DFT-r2SCAN gives an O atom (neighbours Ga at 1.86 Å (which has 4 O), Ga at 1.86 Å (4 O), In at 2.17 Å (5 O)) in amorphous InGaZnO4 of low density (5.24 g/cm³) (defect-free, quenched sample 3) (remark: not checked against measurements; a learned potential made the glass) an initial-state O 1s binding-energy shift (relative to its element's mean in the defect-free film) of -0.04 eV.